First-principles data

r²SCAN+rVV10 gives the band of the O-H stretch of weakly hydrogen-bonded OH bonded to Si (the lower in wavenumber of 2 such; one mode per cell) at the reacting site after the step O-H* + HfBr4 → O-HfBr3* + HBr on (101) surface of α-cristobalite SiO2 with 4.9 Q³ silanols/nm² (cell area 1.6 nm²) (remark: the product may have lower forms) a mean internuclear distance r of the bonds taking part in the stretch of 0.969 Å, a Cartesian force constant of the bonded pair projected onto the bond axis of 45.1 eV/Å² and a H···Br hydrogen-bond length of 2.40 Å.